{"compound": "Mg", "space_group": "Im-3m", "system": "(211) surface, ending in half a plane of Mg over Mg", "method": "r2SCAN", "γ_surf [J m-2]": 0.73, "measured": "Mg (P63/mmc): mean surface energy = 0.79 J/m²"}
{"compound": "PrAs", "space_group": "Fm-3m", "system": "(110) surface, ending in PrAs over PrAs", "method": "r2SCAN+rVV10", "γ_surf [J m-2]": 1.47}
{"compound": "NbCa2N3(110) surface", "space_group": "C2/c, No. 15", "system": "outermost layer Ca, subsurface N and Ca", "method": "r2SCAN", "γ_surf [J m-2]": 1.34}
{"compound": "ZrSe3 (zirconium triselenide)", "space_group": "Cmcm, No. 63", "system": "(110) surface plane, outermost layer Se, subsurface Zr", "method": "r2SCAN+rVV10", "γ_surf [J m-2]": 0.40}